Computed values

Ti on the Al sublattice at the Σ9 (221)[1-10] symmetric tilt GB of CsCl-ordered RuAl (solute swapped for an Al atom 2.6 Å from the plane of the boundary, one per 0.80 nm² of boundary area) was studied in r2SCAN (remark: not checked against measurements), where its segregation energy relative to a substitutional site in bulk RuAl (negative = favorable segregation) equals 0.24 eV.